Hf4 Ru5 Y1(1 1 0) in P4/mmm, 4.6 Å film | LDA (remark: doubtful: it includes the strain energy of another functional's geometry) | specific surface energy 2.46 J/m²
Cs5CuSb2 in R-3m, (11-20) surface, 15.9 Å film | PET-MAD-S 1.6 (machine-learned potential) | specific surface energy 0.26 J/m²
Al1 Hf2(1 0 0) in I4/mcm, 10.1 Å film | PBEsol | specific surface energy 2.18 J/m²
Co3 Cu3 Ni1(1 0 0) in I4mm, 6.2 Å film | EAM (force field) | specific surface energy 2.00 J/m²
As1 Cu1 Ga2 Te2(1 0 0) in I-4m2, 6.2 Å film | PBEsol | specific surface energy 0.53 J/m²
GaBNP in P3m1, (11-20) surface, 6.4 Å film | r²SCAN+D4 (remark: doubtful: it includes the strain energy of another functional's geometry) | specific surface energy 1.30 J/m²
Au5 Cu6 Pt1(0 0 1) in Immm, 5.9 Å film | r²SCAN | specific surface energy 1.35 J/m²
Ca1 Sr2(1 1 0) in I4/mmm, 8.7 Å film | r²SCAN | specific surface energy 0.39 J/m²
Au1 Co1 Sn4(11-20) in R-3m, 13.4 Å film | HSEsol (remark: doubtful: it includes the strain energy of another functional's geometry) | specific surface energy 0.78 J/m²
Rh1 S1 Sb1(0 0 1) in P213, 9.0 Å film | r²SCAN | specific surface energy 1.05 J/m²
Ag5 La1 Zn7(1 0 0) in C2, 9.1 Å film | PBEsol | specific surface energy 1.16 J/m²
Mo3 Ti4(0 1 0) in Cm, 7.9 Å film | optPBE-vdW (remark: doubtful: it includes the strain energy of another functional's geometry) | specific surface energy 2.39 J/m²
Al4 As3 In1 Sb2(1 0 0) in Imm2, 8.4 Å film | PBEsol | specific surface energy 0.65 J/m²
Al3 Hf3 Ni2 Pd1(10-10) in P-62m, 12.0 Å film | r²SCAN | specific surface energy 2.38 J/m²
NiAg2Al4 in I4mm, (100) surface, 4.3 Å film | HSE06 (remark: doubtful: it includes the strain energy of another functional's geometry) | specific surface energy 1.24 J/m²
As1 Ge1 W1(0 1 0) in C2/m, 4.9 Å film | r²SCAN+SOC (remark: doubtful: it includes the strain energy of another functional's geometry) | specific surface energy 1.70 J/m²